r2SCAN+rVV10 gives Bi2SeS2 (No. 71) a mean atomic volume of 29.5 Å3/atom. r2SCAN predicts that GaRe4Ti5 (No. 123) has a mean atomic volume of 15.1 Å3/atom. r2SCAN predicts that Ag5LuF8 (No. 82) has a mean atomic volume of 13.4 Å3/atom. r2SCAN gives Ir3Mn (No. 139) a mean atomic volume of 13.9 Å3/atom. r2SCAN predicts that Ga4Pd3IrSr2 (No. 115) has a mean atomic volume of 19.6 Å3/atom. r2SCAN+U predicts that Pu3O5N (No. 15) has a mean atomic volume of 13.0 Å3/atom. r2SCAN+rVV10 predicts that SnCdSbAs (No. 160) has a mean atomic volume of 31.1 Å3/atom. r2SCAN+U predicts that MoK3F7 (No. 8) has a mean atomic volume of 17.3 Å3/atom. r2SCAN+U+rVV10 gives MnPoI6 (No. 162) a mean atomic volume of 40.8 Å3/atom. r2SCAN+rVV10 gives AgNa2ICl6 (No. 1) a mean atomic volume of 27.4 Å3/atom. r2SCAN predicts that Zn2Ag3Ca (No. 194) has a mean atomic volume of 19.1 Å3/atom. r2SCAN+rVV10 gives AuCOCl (Cmcm) a mean atomic volume of 20.3 Å3/atom.